MACE-MPA-0 (machine-learned potential) run on Al4CdO8Zn in F-43m finished: ΔH_f = -2.67 eV/atom
PBE+D3(BJ) run on Cl2NbP2Sc in P-6m2 finished: mass per unit volume = 3.977 g/cc, average nearest-neighbor distance = 2.599 angstrom, cell parameter a = 3.112 angstrom, cell parameter along the c axis = 13.47 angstrom, mean distance between the phosphorus site and the 9 closest atoms = 2.966 angstrom
GGA-PBEsol run on BaHfZn2 in P4/mmm finished: Debye temperature (elastic) = 223.2 K
MACE-MPA-0 (machine-learned potential) run on As2CCa6Te in P4/mmm finished: ΔH_f = -0.31 eV/atom
DFT-LDA run on AlCsF4 in I-4m2 finished: ΔH_f = -3.53 eV/atom
GGA-PBE run on ordered Ga0.375Al0.625As in P3m1, P3m1 chemical order, 12% hetero-pairs finished: mean atomic volume = 23.6 Å³ per atom
r2SCAN+rVV10 run on ordered Ga0.5Al0.5N in P3m1 finished: mean atomic volume = 10.9 Å³ per atom
PET-MAD-S 1.6+D3(BJ) (machine-learned potential) run on In6TeSe2S3 in Cm, -2.4% uniaxial strain along [100] finished: mean atomic volume = 28.5 Å³ per atom
GGA-PBEsol run on ordered Si0.5Ge0.5 in P6_3/mmc (remark: doubtful) finished: density of electronic states g(E) within roughly 0.2 eV on either side of the Fermi level = 0.339 states/eV per atom
GW (G₀W₀@PBE) run on zincblende AlP in F-43m, +2% (001) biaxial strain finished: calculated VBM–CBM gap = 2.08 eV [experimental value: unstrained AlP (F-43m): band gap 2.5 eV (300 K)]
SevenNet-l3i5 (machine-learned potential) run on wurtzite BP in P6_3mc finished: ΔH_f = -0.42 eV/atom [experimental value: BP (phase not stated): formation enthalpy -27.6 kcal/mol (298 K, crystalline, fluorine bomb calorimetry)]
HSE run on GeSe2, sheet, fixed GeS2 cell finished: IP = 5.02 eV
GGA-PBEsol run on NiSbSe4 in P2/m finished: average Se-site bond length (first coordination sphere) = 2.438 angstrom
optB88-vdW run on cubic NNb, under 10 GPa finished: density of electronic states g(E) within roughly 0.2 eV on either side of the Fermi level = 0.449 states/eV per atom, average electron speed at the Fermi level = 8.670 10⁵ m/s
MACE-MPA-0+D3(BJ) (machine-learned potential) run on Cd4Mg2Se3Te3 in P3m1, uniaxial strain ∥ [11-20]: -0.8% finished: strain energy = 0.217 meV per atom, uniaxial normal stress (compression negative) = -0.279 GPa
GGA-PBEsol run on La2BiScO6 in P4/mmm finished: mass per unit volume = 6.989 g/cc, average nearest-neighbor distance = 2.209 angstrom, cell parameter a = 4.210 angstrom, cell parameter along the c axis = 8.415 angstrom, mean distance between the bismuth site and the 6 closest atoms = 2.147 angstrom